{"formula": "Sr2CaSn5", "sg": "Cmcm, no. 63", "xc": "r2SCAN meta-GGA", "bulk modulus B [GPa]": 37}
{"formula": "Y4MgS7", "sg": "Cm, no. 8", "case": "(101) surface plane", "xc": "r2SCAN+rVV10", "specific surface energy [J/m^2]": 0.7}
{"formula": "Ti4GeN2", "sg": "Cmcm, no. 63", "xc": "r2SCAN meta-GGA", "lowest optical phonon frequency at Γ [1/cm]": 122, "ω_max(Γ) without LO-TO splitting [1/cm]": 587}
{"formula": "PtZnGe", "sg": "Pnma, no. 62", "xc": "r2SCAN meta-GGA", "volume [Å³/atom]": 16}
{"formula": "Sr2Sn", "sg": "Pnma, no. 62", "xc": "HSE06 hybrid DFT", "calculated band gap Eg [eV]": 0.5}
{"formula": "Ni3PdSi4", "sg": "P2_1/m, no. 11", "xc": "r2SCAN meta-GGA", "unscreened plasma frequency ωp from the r²SCAN functional [eV]": 5.05, "300 K resistivity of 8-nm-wide square nanowires calculated with the r²SCAN functional [micro-ohm cm]": 19.3, "phonon-limited resistivity at 77 K from the Ziman formula (r2SCAN) [micro-ohm cm]": 1.86, "τ_Drude (300 K, r2SCAN) [fs]": 13.6, "r2SCAN relative temperature coefficient of the electron-phonon resistivity, d(ln ρ)/dT, at 300 K [% per K]": 0.380, "ratio of the largest to the smallest principal resistivity calculated with r2SCAN": 1.33}
{"formula": "Cd3Se2S", "sg": "Cmc2_1, no. 36", "xc": "r2SCAN+rVV10", "shear modulus of elasticity [GPa]": 15, "Young's modulus (Y) [GPa]": 40}
{"formula": "LiAgGeF6", "sg": "P-31c, no. 163", "xc": "HSE06, with r2SCAN's spin-orbit correction", "calculated photodiode band gap [eV]": 4.53}